DFT results

At the r2SCAN meta-GGA level, zinc blende AlN co-doped with 8.33% Ca and 8.33% Hf on the cation sites (relaxed lattice parameters and positions (zero stress), one Al40Ca4Hf4N48 SQS, no configurational averaging) (remark: not checked against measurements) shows a total energy difference with respect to the wurtzite phase of 61.6 meV per formula unit. According to r2SCAN on HSE06 geometries, a defect pair of a nitrogen substitutional on carbon and a vacancy on the silicon sublattice (N_C–V_Si) in 4H-silicon carbide (4H polytype, charge -2, spin 1/2, on the hexagonal site of C and the quasi-cubic site of Si, about C1 symmetry, nucleus: Si with 4 C at 1.83 to 1.90 Å, 1.83 Å from the atom with the most spin, the higher in isotropic coupling's size of 2 such) has a N↑ − N↓ in the atom's Voronoi cell of 0.001 electrons. According to r2SCAN+rVV10, a surface Mo atom (bonded to 10 Mo, and to I of the adsorbate; level with the adsorbate-free surface's top heavy atom; one of 3 alike) beside reacted HI (split into I (on Mo) and H (on Mo)) on pristine Mo(110) (at a coverage of 0.89/nm²) (remark: other products may be lower) has a length of the shortest molybdenum–molybdenum bond of 2.67 Å, a largest bonded Mo–Mo distance of 3.19 Å and a r(Mo_surf–I_ads) of 2.84 Å. According to r2SCAN+rVV10, N2O on the bare MgO(100) surface (molecularly adsorbed at 0.71 per nm²) has a deformation energy of the substrate of 0.01 eV, a molecular deformation energy on adsorption of 0.00 eV, an adsorbate-surface interaction energy relative to the deformed fragments of -0.34 eV, an adsorption energy contribution from nonlocal vdW correlation of -0.14 eV, a ZPE change on adsorption of 0.02 eV and a highest harmonic ν̃ of the adsorbate of 2345 cm^-1. According to r2SCAN on r2SCAN+rVV10 geometries, a Cl atom (in AlCl2; bonded to Al, and to Al of the surface) of reacted AlCl3 (split into AlCl2 (on Al and F) and Cl (on Al)) on AlN(0001), with three F for every four top Al atoms (coverage 1.00 per nm²) (remark: the slab has an unscreened polarization field; other products may be lower) has a ground-state Bader charge of Cl of -0.78 e, a q_Bader(Cl) with the core hole (hole charge included) of -0.01 e and an adsorbate's uptake of Bader electrons in response to core ionisation (overstates the charge transfer) of 0.16. At the r2SCAN+rVV10 level, an O vacancy near the interface of HfO2/SiO2 on Si0.75Ge0.25(001) strained to Si (0.3 Å into the Si0.75Ge0.25 from interface 1, the upper (001) face of Si0.75Ge0.25 against SiO2, total charge 0, reaction: among the atoms of Si-Si + HCl, a step that breaks Si-Si and O-H and forms Si-H and Si-H) (remark: one path at one site in one model; a more direct path may be much lower; not checked against measurements) shows a forward reaction barrier of 1.83 eV. At the harmonic transition-state theory on RPBE//rev-vdW-DF2 level, N2O* → NO* + N* on Ir(111) shows a common logarithm of the rate constant of the back reaction in s⁻¹ per site, at 300 °C and unit coverages of 0.4 and a common logarithm of the reaction probability per molecule striking the surface from the gas at 300 °C of -8.3. According to harmonic transition-state theory on r2SCAN+rVV10//rev-vdW-DF2, cyclo[CCHCHCHCH]* → CHCHCHCCH* on Cu(111) (remark: the same calculation in rev-vdW-DF2 missed its lab check on barriers) has a base-10 logarithm of the forward reaction rate constant in s⁻¹ at 200 °C of -4.3, a base-10 logarithm of the forward reaction rate constant in s⁻¹ at 300 °C of -1.3, a base-10 logarithm of the forward reaction rate constant in s⁻¹ at 400 °C of 0.9 and a log₁₀ of the backward rate constant kb (s⁻¹) at 300 °C of 3.7.